VFeCo (space group I4mm, no. 107); DFT-r2SCAN; optical absorption per unit volume of a small spherical particle in water between 400 and 700 nm: 8.8 μm²/μm³; optical absorption per unit volume of a small spherical particle in water between 700 and 1350 nm: 5.0 μm²/μm³